Simulation summary

crystal, space group, theory, bulk modulus [GPa]
Na4LiH5, Immm, DFT (r2SCAN), 26